Task: estimate the PBE0-D3(BJ)//ωB97X-D3(BJ) result for the gas-phase dissociative electron attachment e⁻ + MoCp(CO)2(NO) → Mo(CO)2(NO) + Cp⁻ (remark: not checked against measurements; the double hybrid and the other functionals disagree).
Answer: thermochemical threshold energy at 0 K 3.21 eV

Q: What does r2SCAN+rVV10 give for vacancy-compensated B-doped HfO$_{2}$ (monoclinic, P21/c) with 6.25% B on cation sites and 1.56% vacancies on O sites (fully relaxed, single Hf$_{30}$B$_{2}$O$_{63}$ SQS)?
A: The mean Bader charge of B is 2.43 e, the mean Bader charge of Hf is 2.72 e and the mean Bader charge of O is -1.37 e.

Q: What does HSE06 ΔSCF on r2SCAN+rVV10 geometries give for a surface Hf atom (bonded to 5 O, and to F of the adsorbate; 2.0 Å below the adsorbate-free surface's top heavy atom) beside reacted NF3 (split into FN (on O) and 2 × F (on Hf)) on surface-hydroxylated m-HfO$_{2}$($\bar{1}$11) (2.3 OH_t and 2.3 OH_br per nm²) (coverage = 0.76/nm2) (remark: its lab check passed, but had no case like this; its calibration, in a metal, may not carry over; other products may be lower; less sure for a transition metal in a compound)?
A: The core-level Hf 4f7/2 binding energy (from the vacuum level of the adsorbate-free surface, calibrated to one measured line) is 21.75 eV.

Task: estimate the HSE result for $\mathrm{Nb_{i}}$ in c-Si (charge +1, spin 1, about C3v symmetry, nucleus: Si with 4 Si at 2.35 to 2.36 Å, 4.52 Å from the atom with the most spin, mean of 3 alike) (remark: sensitive to the k-mesh; the isotropic part lacks core polarization).
Answer: principal ²⁹Si hyperfine value (smallest in size) 4.29 MHz, principal ²⁹Si hyperfine value (middle in size) 4.47 MHz and principal ²⁹Si hyperfine value (largest in size) 5.23 MHz

Q: What does ωB97M-V//ωB97X-D3(BJ) give for O⁺ fragment ion production via e⁻ + IrO$_{2}$Cl$_{2}$ → IrOCl$_{2}$ + O⁺ + 2e⁻ in the gas phase (remark: not checked against measurements)?
A: The thermochemical threshold energy at 0 K is 16.68 eV.

Q: What does r2SCAN + Boltzmann transport with a constant mean free path give for ZrAl3-type Pd$_{3}$In (I4/mmm, No. 139) (structure optimized with r2SCAN) (remark: not checked against measurements)?
A: The transverse orbital magnetoresistance Δρ/ρ (averaged over three axes, with field times mean free path at 100 T nm) is 3.0 %, the transverse orbital magnetoresistance Δρ/ρ (averaged over three axes, with field times mean free path at 1000 T nm) is 76 %, the longitudinal orbital magnetoresistance Δρ/ρ (averaged over three axes, with field times mean free path at 100 T nm) is 1.8 % and the longitudinal orbital magnetoresistance Δρ/ρ (averaged over three axes, with field times mean free path at 1000 T nm) is 48 %.

Q: What does r²SCAN give for amorphous In_1Ga_5O_x (remark: a learned potential made the glass)?
A: The share of O atoms with coordination number 2 is 2 %, the share of O atoms with coordination number 3 is 85 % and the share of O atoms with coordination number 4 is 13 %.

Q: What does r2SCAN ΔSCF on r2SCAN+rVV10 geometries give for a C atom (bonded to H and 2 C; C-C 1.40 to 1.41 Å; one of 2 alike) of intact adsorbed ZrCp(NMe2)3 on bare alpha-Al$_{2}$O$_{3}$ (0001) (coverage = 0.73/nm2) (remark: not checked against measurements; partly dissociated, with a bond stretched by over 18%; at best metastable, as a reacted form is lower)?
A: The core-level C 1s binding-energy shift (relative to C bonded to H, 2 C and Zr in gaseous ZrCp(NMe2)3) is -0.41 eV, the initial-state part of the C 1s shift (relative to C bonded to H, 2 C and Zr in gaseous ZrCp(NMe2)3) is 0.48 eV and the final-state (screening) part of the C 1s shift (relative to C bonded to H, 2 C and Zr in gaseous ZrCp(NMe2)3) is -0.89 eV.

Q: What does r2SCAN-D4//PBE0-D3(BJ) give for the gas-phase reaction AsH2(NHtBu) → AsH2 + NHtBu (remark: not checked against measurements)?
A: The bond dissociation enthalpy at 298 K is 225.6 kJ/mol.

Task: estimate the CCSD(T)//ωB97X-D3(BJ) result for O⁺ fragment ion production via e⁻ + RuO$_{3}$F$_{2}$ → RuO$_{2}$F$_{2}$ + O⁺ + 2e⁻ in the gas phase (remark: not checked against measurements; some of this molecule's thresholds have a large triples correction).
Answer: thermochemical threshold energy at 0 K 15.41 eV

Task: estimate the RPBE on r2SCAN geometries result for platinum impurity atoms dissolved in Ti$_{5}$Si$_{3}$ (P6$_{3}$/mcm, No. 193) (chemical-potential range limited by precipitation of the pure elements or by vacancies forming spontaneously, without other compounds as competing phases) (remark: not checked against measurements; a lower electronic state may exist).
Answer: equilibrium activation energy of diffusion as an interstitial, from its most stable site (Ti-rich) 2.21 eV and equilibrium activation energy of diffusion as an interstitial, from its most stable site (Si-rich) 1.48 eV

Task: estimate the r²SCAN result for polar orthorhombic (Pca21) HfO2 with Al on 6.25% of the cation sites and compensating vacancies on 1.56% of the O sites, with the dopants filling adjacent cation planes in turn, normal to the polar phase's c axis (stress-free, Hf30Al2O63 cell, single domain, axis 1 the long one and 3 along the polarization as counted from fluorite) (remark: not checked against measurements).
Answer: elastic constant C44 80 GPa, elastic constant C55 67 GPa and elastic constant C66 118 GPa

Q: What does HISS give for $\mathrm{Ti_{Ge}}$ in diamond-cubic Ge (net spin moment: 0 μB for charge 0, 1 μB for charge -1) (remark: such values missed their lab check)?
A: The relaxation energy (charge 0, from the geometry of charge -1) is 0.04 eV, the Huang Rhys factor (charge 0, from the geometry of charge -1) is 2.4, the effective phonon energy (charge 0, along the 0/-1 configuration coordinate) is 17 meV, the relaxation energy (charge -1, from the geometry of charge 0) is 0.04 eV, the Huang Rhys factor (charge -1, from the geometry of charge 0) is 2.4 and the effective phonon energy (charge -1, along the 0/-1 configuration coordinate) is 16 meV.

Task: estimate the PBEsol ΔSCF on r2SCAN+rVV10 geometries result for a surface Co atom (bonded to 7 Si, and to Br of the adsorbate; 0.5 Å below the adsorbate-free surface's top heavy atom) beside adsorbed atomic Br on Si-terminated bare CoSi$_{2}$(111) surface (outermost trilayer Si-Co-Si) (coverage = 0.91/nm2) (remark: its lab check passed, but had no case like this; its calibration, in a metal, may not carry over).
Answer: core-level Co 2p3/2 binding energy (from the Fermi level, calibrated to one measured line) 778.29 eV

Task: estimate the PBE0-D3(BJ)//ωB97X-D3(BJ) result for the product complex of the vapor-phase ligand redistribution ReF$_{6}$ + Al(CH$_{3}$)$_{3}$ → Re(CH$_{3}$)F$_{5}$ + Al(CH$_{3}$)$_{2}$F (S = 1/2) (remark: not checked against measurements; strong spin-orbit coupling is left out).
Answer: enthalpy at 298 K relative to the separated reactants -191.7 kJ/mol

Task: estimate the detailed balance with unit sticking on RPBE//rev-vdW-DF2 result for SiF$_{2}$* on Si-terminated TiSi$_{2}$(021) (C49 phase, cell with a < c < b) (remark: the same calculation in rev-vdW-DF2 missed its lab check on binding energies).
Answer: log10 of the desorption rate constant in s⁻¹ (200 °C) 1.7, log10 of the desorption rate constant in s⁻¹ (300 °C) 4.3 and log10 of the desorption rate constant in s⁻¹ (400 °C) 6.1